Compound; Symmetry; Functional; E_f [eV per atom]
BaSrWAlO6; F-43m, no. 216; WC; -2.8
Cd5SSeTe3; R3m, no. 160; r2SCAN; -0.6
GdAgO; P4/nmm, no. 129; HSE06; -2.0
LuAlCl6; C2, no. 5; rVV10; -2.1